{"formula": "TaW2MoN4", "sg": "P-3m1", "case": "Nb substituting for Ta, 1 in 4", "xc": "PET-MAD-S 1.6 (machine-learned potential)", "ΔE_sub [eV]": -0.4}